Task: estimate the GGA-PBE result for trigonal Lu₃ScOs₈ [P3m1].
Answer: E_form -0.3 eV atom⁻¹

Task: estimate the LDA result for a sheet of WS2 [P63/mmc] (1 layer) (remark: doubtful: it includes the strain energy of another functional's geometry).
Answer: E_form -1.0 eV atom⁻¹

Q: What does GGA-PBEsol give for monoclinic HfGeSi₄N₈ [Pm] (remark: doubtful)?
A: The E_form is -1.1 eV atom⁻¹.

Task: estimate the r²SCAN result for monoclinic TiSnSe₄ [P2/m] (remark: doubtful: it includes the strain energy of another functional's geometry).
Answer: E_form -0.8 eV atom⁻¹

Task: estimate the MACE-MPA-0 (machine-learned potential) result for orthorhombic WMoP₂I₂ [Pmc2₁] (remark: doubtful: it includes the strain energy of another functional's geometry).
Answer: E_form 0.0 eV atom⁻¹

Task: estimate the LAK result for a nanosheet of SnPt₂S₂Te₃Se.
Answer: E_form -0.3 eV atom⁻¹

When ZnSiP2 (I-42d) is measured, the formation enthalpy is -123.9 kJ/mol.
Task: estimate the GGA-PBE result for rhombohedral zinc silicon diphosphide [R3m] (remark: doubtful: it includes the strain energy of another functional's geometry).
Answer: E_form -0.2 eV atom⁻¹

Experimentally, LiCl (cubic, Fm-3m) has a formation enthalpy of -2.118 eV/atom (298 K).
Q: What does GGA-PBE give for LiCl [P63mc]?
A: The E_form is -1.9 eV atom⁻¹.